With LAK with a full core hole on r2SCAN geometries, we obtain for an O atom (neighbours Zn at 1.86 Å (which has 4 O), Zn at 2.00 Å (4 O), Zn at 2.02 Å (5 O), In at 2.09 Å (5 O)) in amorphous In-Zn mixed oxide with a molar In-to-Zn ratio of 1:1 (undefected host, quenched structure no. 6, broadening width 1 eV, energies corrected to reproduce the experimental peak in ZnO) (remark: such values missed their lab check; a learned potential made the glass) an O K-edge absorption threshold (taken at a cross-section of 0.25 Mb) of 531.48 eV, a normalized first moment of the O K-edge XAS spectrum over 528–548 eV of 538.79 eV, an oxygen K-edge absorption peak energy (1st of 2 peaks) of 535.5 eV and an O K-edge NEXAFS peak energy (2nd peak out of 2) of 540.0 eV.
With r2SCAN with a full core hole, we obtain for an O atom (neighbours Zn at 1.94 Å (which has 4 O), Zn at 2.04 Å (4 O), Zn at 2.05 Å (5 O), In at 2.06 Å (5 O)) in amorphous In-Zn mixed oxide with a molar In-to-Zn ratio of 1:5 (undefected host, quenched structure no. 4, broadening width 1 eV, energies corrected to reproduce the experimental peak in ZnO) (remark: such values missed their lab check; a learned potential made the glass) an O K-edge absorption threshold (taken at a cross-section of 0.25 Mb) of 531.59 eV, a normalized first moment of the O K-edge XAS spectrum over 528–548 eV of 538.60 eV, an oxygen K-edge absorption peak energy (1st of 2 peaks) of 535.2 eV and an O K-edge NEXAFS peak energy (2nd peak out of 2) of 540.8 eV.
Calculations on an O atom (neighbours In at 2.06 Å (which has 6 O), In at 2.08 Å (5 O), Zn at 2.09 Å (5 O), Zn at 2.20 Å (5 O)) in amorphous multicomponent oxide with In, Ga and Zn cations in a mole ratio of 2:1:2 (undefected host, quenched structure no. 5, broadening width 1 eV, energies corrected to reproduce the experimental peak in ZnO) with r2SCAN with a full core hole (remark: such values missed their lab check; a learned potential made the glass) yield an O K-edge absorption threshold (taken at a cross-section of 0.25 Mb) of 531.39 eV, a normalized first moment of the O K-edge XAS spectrum over 528–548 eV of 538.49 eV, an oxygen K-edge absorption peak energy (1st of 3 peaks) of 534.7 eV, an O K-edge NEXAFS peak energy (2nd peak out of 3) of 537.9 eV and an E_peak (O K-edge absorption, peak 3 of 3) of 540.6 eV.
Calculations on an O atom (neighbours Ga at 1.86 Å (which has 4 O), In at 2.11 Å (5 O), In at 2.29 Å (6 O), In at 2.39 Å (7 O)) in amorphous In-Ga mixed oxide with a molar In-to-Ga ratio of 2:1 (undefected host, quenched structure no. 8, broadening width 1 eV, energies corrected to reproduce the experimental peak in ZnO) with r2SCAN with a full core hole (remark: such values missed their lab check; a learned potential made the glass) yield an O K-edge absorption threshold (taken at a cross-section of 0.25 Mb) of 531.84 eV, a normalized first moment of the O K-edge XAS spectrum over 528–548 eV of 538.87 eV, an oxygen K-edge absorption peak energy (1st of 4 peaks) of 533.6 eV, an O K-edge NEXAFS peak energy (2nd peak out of 4) of 536.4 eV, an E_peak (O K-edge absorption, peak 3 of 4) of 539.8 eV and a location of the 4th of 4 maxima in the O K-edge absorption cross-section of 546.2 eV.
Calculations on an O atom (neighbours Zn at 1.91 Å (which has 4 O), Zn at 1.92 Å (4 O), In at 2.09 Å (6 O)) in amorphous In-Zn oxide (In:Zn = 1:3) (defect-free, quenched sample 6, 1 eV broadening, energy scale calibrated to ZnO's measured peak) with r2SCAN with a full core hole (remark: such values missed their lab check; a learned potential made the glass) yield an O K-edge absorption threshold (taken at a cross-section of 0.25 Mb) of 531.65 eV, a normalized first moment of the O K-edge XAS spectrum over 528–548 eV of 538.28 eV, an oxygen K-edge absorption peak energy (1st of 2 peaks) of 533.8 eV and an O K-edge NEXAFS peak energy (2nd peak out of 2) of 536.2 eV.
With r2SCAN with half a core hole, we obtain for an O atom (neighbours Ga at 1.82 Å (which has 4 O), Zn at 1.89 Å (3 O), Ga at 1.91 Å (4 O); 2.81 Å from the defect) at an O vacancy (charge 0; the missing O was bonded to 2 Ga and 1 Zn; nearest metals Zn at 1.4 Å, Ga at 1.7 Å, Ga at 3.0 Å, Ga at 3.1 Å and Ga at 3.4 Å) in amorphous Ga-Zn oxide (Ga:Zn = 1:1) (1 eV broadening, energy scale calibrated to ZnO's measured peak) (remark: such values missed their lab check; a learned potential made the glass) an O K-edge absorption threshold (taken at a cross-section of 0.25 Mb) of 532.48 eV, a normalized first moment of the O K-edge XAS spectrum over 528–548 eV of 539.27 eV and an O K-edge absorption peak energy (single peak) of 538.8 eV.
Calculations on an O atom (neighbours Zn at 1.86 Å (which has 4 O), Zn at 1.90 Å (4 O), In at 2.09 Å (5 O)) in amorphous In-Ga-Zn oxide (In:Ga:Zn = 2:1:3) (defect-free, quenched sample 3, 1 eV broadening, energy scale calibrated to ZnO's measured peak) with LAK with a full core hole on r2SCAN geometries (remark: such values missed their lab check; a learned potential made the glass) yield an O K-edge absorption threshold (taken at a cross-section of 0.25 Mb) of 531.60 eV, a normalized first moment of the O K-edge XAS spectrum over 528–548 eV of 538.34 eV, an oxygen K-edge absorption peak energy (1st of 3 peaks) of 534.6 eV, an O K-edge NEXAFS peak energy (2nd peak out of 3) of 537.9 eV and an E_peak (O K-edge absorption, peak 3 of 3) of 544.1 eV.
With r2SCAN with half a core hole, we obtain for an O atom (neighbours Zn at 1.93 Å (which has 4 O), Zn at 1.96 Å (4 O), In at 2.16 Å (6 O), Zn at 2.28 Å (5 O); 3.98 Å from the defect) at an O vacancy (charge 0; the missing O was bonded to 1 In and 3 Zn; nearest metals Zn at 1.5 Å, Zn at 1.7 Å, Zn at 1.8 Å, In at 2.8 Å and In at 2.9 Å) in amorphous In-Zn mixed oxide with a molar In-to-Zn ratio of 1:2 (broadened by 1 eV, energy scale aligned to the experimental peak of ZnO) (remark: such values missed their lab check; a learned potential made the glass) an O K-edge absorption threshold (taken at a cross-section of 0.25 Mb) of 531.62 eV, a normalized first moment of the O K-edge XAS spectrum over 528–548 eV of 538.56 eV, an oxygen K-edge absorption peak energy (1st of 2 peaks) of 534.9 eV and an O K-edge NEXAFS peak energy (2nd peak out of 2) of 537.1 eV.
Calculations on an O atom (neighbours Ga at 1.83 Å (which has 4 O), Ga at 1.96 Å (5 O), In at 2.10 Å (6 O)) in low-density a-InGaZnO4 (ρ = 4.75 g/cm³) (undefected host, quenched structure no. 6, broadening width 1 eV, energies corrected to reproduce the experimental peak in ZnO) with r2SCAN with a full core hole (remark: such values missed their lab check; a learned potential made the glass) yield an O K-edge absorption threshold (taken at a cross-section of 0.25 Mb) of 532.20 eV, a normalized first moment of the O K-edge XAS spectrum over 528–548 eV of 538.65 eV, an oxygen K-edge absorption peak energy (1st of 3 peaks) of 534.0 eV, an O K-edge NEXAFS peak energy (2nd peak out of 3) of 535.5 eV and an E_peak (O K-edge absorption, peak 3 of 3) of 539.0 eV.
Calculations on an O atom (of a hydroxyl; neighbours Zn at 2.02 Å (which has 4 O), In at 2.19 Å (6 O), In at 2.35 Å (6 O); H at 0.990 Å; 0.99 Å from the defect) at interstitial H (charge +1; as a hydroxyl; nearest metals Zn at 2.3 Å, In at 2.6 Å, In at 2.6 Å, In at 2.6 Å and In at 3.0 Å) in amorphous multicomponent oxide with In, Ga and Zn cations in a mole ratio of 3:1:1 (broadened by 1 eV, energy scale aligned to the experimental peak of ZnO) with r2SCAN with a full core hole (remark: such values missed their lab check; a learned potential made the glass; the structure isn't a minimum in HSE06; includes a lasting rearrangement of the glass) yield an O K-edge absorption threshold (taken at a cross-section of 0.25 Mb) of 533.50 eV, a normalized first moment of the O K-edge XAS spectrum over 528–548 eV of 539.17 eV and an O K-edge absorption peak energy (single peak) of 537.3 eV.
Calculations on an O atom (neighbours Ga at 1.99 Å (which has 5 O), Ga at 2.00 Å (5 O), In at 2.11 Å (5 O)) in amorphous multicomponent oxide with In, Ga and Zn cations in a mole ratio of 1:4:1 (undefected host, quenched structure no. 8, broadening width 1 eV, energies corrected to reproduce the experimental peak in ZnO) with r2SCAN with a full core hole (remark: such values missed their lab check; a learned potential made the glass) yield an O K-edge absorption threshold (taken at a cross-section of 0.25 Mb) of 531.75 eV, a normalized first moment of the O K-edge XAS spectrum over 528–548 eV of 538.62 eV, an oxygen K-edge absorption peak energy (1st of 4 peaks) of 533.1 eV, an O K-edge NEXAFS peak energy (2nd peak out of 4) of 534.4 eV, an E_peak (O K-edge absorption, peak 3 of 4) of 538.4 eV and a location of the 4th of 4 maxima in the O K-edge absorption cross-section of 541.9 eV.
With r2SCAN with half a core hole, we obtain for an O atom (neighbours In at 2.08 Å (which has 5 O), In at 2.09 Å (5 O), In at 2.15 Å (5 O)) in amorphous In-Ga mixed oxide with a molar In-to-Ga ratio of 1:2 (undefected host, quenched structure no. 3, broadening width 1 eV, energies corrected to reproduce the experimental peak in ZnO) (remark: such values missed their lab check; a learned potential made the glass) an O K-edge absorption threshold (taken at a cross-section of 0.25 Mb) of 531.11 eV, a normalized first moment of the O K-edge XAS spectrum over 528–548 eV of 538.37 eV, an oxygen K-edge absorption peak energy (1st of 5 peaks) of 533.0 eV, an O K-edge NEXAFS peak energy (2nd peak out of 5) of 535.7 eV, an E_peak (O K-edge absorption, peak 3 of 5) of 538.3 eV and a location of the 4th of 5 maxima in the O K-edge absorption cross-section of 540.6 eV.
Calculations on an O atom (of a hydroxyl; neighbours Ga at 1.95 Å (which has 5 O), Zn at 2.10 Å (4 O), Zn at 2.10 Å (5 O); H at 1.000 Å; 1.0 Å from the defect) at interstitial H (charge +1; as a hydroxyl; nearest metals Ga at 2.4 Å, Zn at 2.5 Å, Zn at 2.5 Å, Ga at 2.7 Å and Ga at 2.8 Å) in amorphous Ga-Zn oxide (Ga:Zn = 2:1) (1 eV broadening, energy scale calibrated to ZnO's measured peak) with r2SCAN with a full core hole (remark: such values missed their lab check; a learned potential made the glass) yield an O K-edge absorption threshold (taken at a cross-section of 0.25 Mb) of 534.22 eV, a normalized first moment of the O K-edge XAS spectrum over 528–548 eV of 539.40 eV and an O K-edge absorption peak energy (single peak) of 538.5 eV.
Calculations on an O atom (neighbours In at 2.09 Å (which has 5 O), In at 2.17 Å (6 O), In at 2.28 Å (6 O), In at 2.42 Å (6 O)) in amorphous multicomponent oxide with In, Ga and Zn cations in a mole ratio of 3:2:1 (undefected host, quenched structure no. 1, broadening width 1 eV, energies corrected to reproduce the experimental peak in ZnO) with r2SCAN with a full core hole (remark: such values missed their lab check; a learned potential made the glass) yield an O K-edge absorption threshold (taken at a cross-section of 0.25 Mb) of 531.19 eV, a normalized first moment of the O K-edge XAS spectrum over 528–548 eV of 538.28 eV, an oxygen K-edge absorption peak energy (1st of 3 peaks) of 532.8 eV, an O K-edge NEXAFS peak energy (2nd peak out of 3) of 539.8 eV and an E_peak (O K-edge absorption, peak 3 of 3) of 547.4 eV.
Calculations on an O atom (neighbours In at 2.03 Å (which has 5 O), In at 2.09 Å (6 O), In at 2.12 Å (5 O)) in amorphous In-Ga mixed oxide with a molar In-to-Ga ratio of 1:1 (undefected host, quenched structure no. 5, broadening width 1 eV, energies corrected to reproduce the experimental peak in ZnO) with r2SCAN with half a core hole (remark: such values missed their lab check; a learned potential made the glass) yield an O K-edge absorption threshold (taken at a cross-section of 0.25 Mb) of 531.37 eV, a normalized first moment of the O K-edge XAS spectrum over 528–548 eV of 538.67 eV, an oxygen K-edge absorption peak energy (1st of 4 peaks) of 532.9 eV, an O K-edge NEXAFS peak energy (2nd peak out of 4) of 538.2 eV, an E_peak (O K-edge absorption, peak 3 of 4) of 540.7 eV and a location of the 4th of 4 maxima in the O K-edge absorption cross-section of 546.3 eV.
Calculations on an O atom (neighbours In at 2.09 Å (which has 5 O), In at 2.13 Å (5 O), In at 2.20 Å (6 O), In at 2.28 Å (5 O)) in amorphous In-Zn oxide (In:Zn = 5:1) (defect-free, quenched sample 2, 1 eV broadening, energy scale calibrated to ZnO's measured peak) with LAK with a full core hole on r2SCAN geometries (remark: such values missed their lab check; a learned potential made the glass) yield an O K-edge absorption threshold (taken at a cross-section of 0.25 Mb) of 531.31 eV, a normalized first moment of the O K-edge XAS spectrum over 528–548 eV of 538.44 eV, an oxygen K-edge absorption peak energy (1st of 2 peaks) of 532.9 eV and an O K-edge NEXAFS peak energy (2nd peak out of 2) of 539.2 eV.
With r2SCAN with half a core hole, we obtain for an O atom (neighbours Ga at 1.92 Å (which has 5 O), In at 2.13 Å (6 O), In at 2.19 Å (6 O), Zn at 2.36 Å (5 O)) in amorphous In-Ga-Zn oxide (In:Ga:Zn = 2:3:1) (defect-free, quenched sample 5, rearranged to a lower form, 1 eV broadening, energy scale calibrated to ZnO's measured peak) (remark: such values missed their lab check; a learned potential made the glass) an O K-edge absorption threshold (taken at a cross-section of 0.25 Mb) of 531.54 eV, a normalized first moment of the O K-edge XAS spectrum over 528–548 eV of 538.65 eV, an oxygen K-edge absorption peak energy (1st of 4 peaks) of 533.9 eV, an O K-edge NEXAFS peak energy (2nd peak out of 4) of 538.1 eV, an E_peak (O K-edge absorption, peak 3 of 4) of 541.3 eV and a location of the 4th of 4 maxima in the O K-edge absorption cross-section of 545.5 eV.
Calculations on an O atom (neighbours Ga at 1.84 Å (which has 4 O), Ga at 1.84 Å (4 O), Zn at 1.96 Å (4 O)) in amorphous Ga-Zn mixed oxide with a molar Ga-to-Zn ratio of 1:2 (undefected host, quenched structure no. 1, broadening width 1 eV, energies corrected to reproduce the experimental peak in ZnO) with r2SCAN with half a core hole (remark: such values missed their lab check; a learned potential made the glass) yield an O K-edge absorption threshold (taken at a cross-section of 0.25 Mb) of 532.95 eV, a normalized first moment of the O K-edge XAS spectrum over 528–548 eV of 539.19 eV and an O K-edge absorption peak energy (single peak) of 537.6 eV.
Calculations on an O atom (neighbours Ga at 1.81 Å (which has 4 O), Zn at 1.88 Å (3 O), Zn at 1.96 Å (4 O)) in amorphous Ga-Zn mixed oxide with a molar Ga-to-Zn ratio of 5:1 (undefected host, quenched structure no. 6, broadening width 1 eV, energies corrected to reproduce the experimental peak in ZnO) with LAK with a full core hole on r2SCAN geometries (remark: such values missed their lab check; a learned potential made the glass) yield an O K-edge absorption threshold (taken at a cross-section of 0.25 Mb) of 532.26 eV, a normalized first moment of the O K-edge XAS spectrum over 528–548 eV of 538.80 eV, an oxygen K-edge absorption peak energy (1st of 4 peaks) of 534.2 eV, an O K-edge NEXAFS peak energy (2nd peak out of 4) of 536.1 eV, an E_peak (O K-edge absorption, peak 3 of 4) of 540.7 eV and a location of the 4th of 4 maxima in the O K-edge absorption cross-section of 546.2 eV.
Calculations on an O atom (of a hydroxyl; neighbours Zn at 1.92 Å (which has 4 O), Zn at 2.07 Å (4 O), Zn at 2.09 Å (4 O); H at 0.997 Å; 1.0 Å from the defect) at interstitial H (charge +1; as a hydroxyl; nearest metals Zn at 2.3 Å, Zn at 2.4 Å, Zn at 2.5 Å, Zn at 2.7 Å and Zn at 3.0 Å) in amorphous Ga-Zn mixed oxide with a molar Ga-to-Zn ratio of 1:5 (broadened by 1 eV, energy scale aligned to the experimental peak of ZnO) with LAK with a full core hole on r2SCAN geometries (remark: such values missed their lab check; a learned potential made the glass) yield an O K-edge absorption threshold (taken at a cross-section of 0.25 Mb) of 533.86 eV, a normalized first moment of the O K-edge XAS spectrum over 528–548 eV of 539.64 eV, an oxygen K-edge absorption peak energy (1st of 2 peaks) of 538.4 eV and an O K-edge NEXAFS peak energy (2nd peak out of 2) of 545.9 eV.
Calculations on the mean spectrum of 8 random O atoms in In2O3 in the amorphous phase (undefected host, quenched structure no. 7, broadening width 1 eV, energies corrected to reproduce the experimental peak in ZnO) with r2SCAN with a full core hole (remark: such values missed their lab check; a learned potential made the glass) yield an O K-edge absorption threshold (taken at a cross-section of 0.25 Mb) of 531.43 eV, a normalized first moment of the O K-edge XAS spectrum over 528–548 eV of 538.19 eV, an oxygen K-edge absorption peak energy (1st of 2 peaks) of 533.3 eV and an O K-edge NEXAFS peak energy (2nd peak out of 2) of 538.1 eV.
With LAK with a full core hole on r2SCAN geometries, we obtain for an O atom (of a hydroxyl; neighbours In at 2.24 Å (which has 6 O), In at 2.40 Å (6 O), In at 2.47 Å (6 O); H at 0.977 Å; 0.98 Å from the defect) at interstitial H (charge +1; as a hydroxyl; nearest metals In at 2.4 Å, In at 2.6 Å, In at 2.6 Å, In at 2.8 Å and In at 2.9 Å) in amorphous In-Ga mixed oxide with a molar In-to-Ga ratio of 3:1 (broadened by 1 eV, energy scale aligned to the experimental peak of ZnO) (remark: such values missed their lab check; a learned potential made the glass) an O K-edge absorption threshold (taken at a cross-section of 0.25 Mb) of 532.89 eV, a normalized first moment of the O K-edge XAS spectrum over 528–548 eV of 538.94 eV, an oxygen K-edge absorption peak energy (1st of 4 peaks) of 534.4 eV, an O K-edge NEXAFS peak energy (2nd peak out of 4) of 537.7 eV, an E_peak (O K-edge absorption, peak 3 of 4) of 540.5 eV and a location of the 4th of 4 maxima in the O K-edge absorption cross-section of 544.3 eV.
With r2SCAN with a full core hole, we obtain for an O atom (neighbours Ga at 1.85 Å (which has 4 O), Ga at 1.88 Å (4 O), Zn at 1.96 Å (4 O); 3.54 Å from the defect) at an O vacancy (charge 0; the missing O was bonded to 1 Ga and 3 Zn; nearest metals Zn at 1.2 Å, Ga at 1.4 Å, Zn at 3.0 Å, Zn at 3.2 Å and Ga at 3.2 Å) in amorphous multicomponent oxide with In, Ga and Zn cations in a mole ratio of 1:3:2 (broadened by 1 eV, energy scale aligned to the experimental peak of ZnO) (remark: such values missed their lab check; a learned potential made the glass; includes a lasting rearrangement of the glass) an O K-edge absorption threshold (taken at a cross-section of 0.25 Mb) of 532.80 eV, a normalized first moment of the O K-edge XAS spectrum over 528–548 eV of 538.62 eV, an oxygen K-edge absorption peak energy (1st of 2 peaks) of 534.8 eV and an O K-edge NEXAFS peak energy (2nd peak out of 2) of 542.8 eV.
Calculations on an O atom (of a hydroxyl; neighbours Zn at 1.99 Å (which has 4 O), In at 2.27 Å (6 O), In at 2.36 Å (6 O); H at 0.967 Å; 0.97 Å from the defect) at interstitial H (charge +1; as a hydroxyl; nearest metals Zn at 2.4 Å, In at 2.6 Å, In at 2.7 Å, Zn at 2.9 Å and Zn at 3.0 Å) in amorphous In-Ga-Zn oxide (In:Ga:Zn = 1:1:2) (1 eV broadening, energy scale calibrated to ZnO's measured peak) with LAK with a full core hole on r2SCAN geometries (remark: such values missed their lab check; a learned potential made the glass) yield an O K-edge absorption threshold (taken at a cross-section of 0.25 Mb) of 533.02 eV, a normalized first moment of the O K-edge XAS spectrum over 528–548 eV of 539.20 eV, an oxygen K-edge absorption peak energy (1st of 3 peaks) of 534.6 eV, an O K-edge NEXAFS peak energy (2nd peak out of 3) of 539.7 eV and an E_peak (O K-edge absorption, peak 3 of 3) of 542.3 eV.